Computed values

Calculations on the reaction H* + H* → H2(g) (recombinative desorption) at two neighbouring top atoms (Ga-H and Ga-H) on H-covered GaN(0001), strained by −3.0% in its plane (θ_H = 0.75 ML, cell area 0.99 nm²) with HSE06-D3(BJ)//r2SCAN+rVV10 (remark: r2SCAN+rVV10 missed its lab check on barriers) yield an Ea of 2.73 eV and a reverse barrier from the adsorbed products of 0.39 eV.

Calculations on the reaction RuCpEt(CO)2 → C9H9O2Ru* + H* (by C-H scission; RuCpEt(CO)2 = dicarbonyl(cyclopentadienyl)(ethyl)ruthenium) on Ru(0001) (clean surface) (simulation cell cross-section 1.01 nm²) with r2SCAN+rVV10 (remark: this method missed its lab check on barriers; a lower path may exist) yield an ETS − EIS, with the adsorbed state as initial state (IS) of 0.19 eV and a transition-state energy relative to the separated reactants of -3.04 eV.

Calculations on the reaction H* + H* → H2(g) (recombinative desorption) at the two atoms of one dimer (C-H and C-H) on H-covered diamond(001)-2×1 (1.01 nm² cell) with r2SCAN+rVV10 (remark: this method missed its lab check on barriers; a spin crossing wasn't calculated; its electronic state is in doubt; the saddle may be that of another motion) yield an Ea of 4.51 eV, a reverse barrier from the adsorbed products of 0.74 eV and an overall energy barrier including desorption (largest rise from any state to a later one) of 4.51 eV.

With ωB97M-V//r2SCAN+rVV10, we obtain for the reaction O-H* + Ru(acac)2(CO)2 → O-Ru(acac)(CO)2* + Hacac (Ru(acac)2(CO)2 = bis(acetylacetonato)dicarbonylruthenium) on amorphous Ta2O5 film surface with an areal OH density of 4.7/nm² (simulation cell cross-section 1.27 nm²) (remark: r2SCAN+rVV10 missed its lab check on barriers; crowded by its periodic images; one patch of a glass that a learned potential made; the saddle may be that of another motion; the slab has a lower form) an ETS − EIS, with the adsorbed state as initial state (IS) of 1.41 eV and a transition-state energy relative to the separated reactants of -0.39 eV.